The initial uptake of (cyclopentadienyl)tris(dimethylamido)hafnium after the inhibitor butanethiol (100 Pa; a full layer wherever it stays) on pair of bare Cu(111) and, as its reference, amorphous SiO2 with 4.1 OH/nm² (partial pressure of the precursor: 10 Pa) was studied in transition-state theory on rev-vdW-DF2//r²SCAN+rVV10 (no better than guessing on published processes) (remark: this method missed its lab check on sticking probabilities; first steps on ideal surfaces, not a film's selectivity; one patch of a glass that a learned potential made; the slab has a lower form; this approach missed its lab check on selectivity; uptake on Cu(111) is rough), where its log10 of the relative uptake rate on Cu(111) versus SiO2 at 150 °C equals -36.9 and its log10 of the relative uptake rate on Cu(111) versus SiO2 at 250 °C equals -31.6.